[HISS] O_i in a-InGaZnO4 (quench rate 3 K/ps), at a site where it rests at charge 0 as a peroxide ion, with O bonded to Zn at 1.97 Å, Ga at 2.11 Å, In at 2.29 Å, and O bonded to Zn at 2.08 Å, Zn at 2.14 Å (remark: a learned potential made the glass; not checked against measurements, and a related check on crystals missed; a single hole may be bound too weakly; one site in one model): (−/2−) defect level below the bottom of the conduction band = 1.72 eV, (−/2−) defect level above the top of the valence band = 1.77 eV
[rev-vdW-DF2] clean Ru(0001), ordered monolayer of the sulfonic acid C12H26O3S (R-SO3H → RSO3* + ½ H2, R = dodecyl), 4.54 molecules per nm², 2 per cell: number of gauche defects in the tails = 0 per cell, ⟨N_bonds⟩ (molecule–surface) = 3 per molecule, mean bonding distance between oxygen in the molecule and ruthenium in the surface = 2.21 Å
[transition-state theory on rev-vdW-DF2//r2SCAN+rVV10] amorphous SiO2 surface bearing 4.1 OH groups per nm², reaction O-H* + MoCl5 → O-MoCl4* + HCl at a full inhibitor layer of butyltrihydroxysilane (bound by Si(nBu)(OH)3 + H* → SiC4H11O2* + H2O; 2.8 per nm²), 1.45 nm² cell, gas at 10 Pa (remark: not checked against measurements; one patch of a glass that a learned potential made; the slab has a lower form; with estimated vibrations): log10 of the net rate per site in s⁻¹ at 250 °C, ignoring competing reactions = -8.2, log10 of the net rate per site in s⁻¹ at 400 °C, ignoring competing reactions = -6.5, log10 of the net rate per site in s⁻¹ at 550 °C, ignoring competing reactions = -5.4